Computed values

Formula & System & Method & Remark & Energetically most favorable coverage on a per-molecule basis (out of 3.94, 4.51 and 5.26) [molecules/nm²] \\
\hline
pristine Cu(100) & ordered monolayer of the phosphonic acid C2H7O3P (R-PO(OH)2 → RPO3H* + ½ H2, R = ethyl) & BEEF-vdW on rev-vdW-DF2 geometries & this kind of calculation missed its lab check; at one density or more, a proton has passed between the heads, so the equation gives their average form & 3.94 \\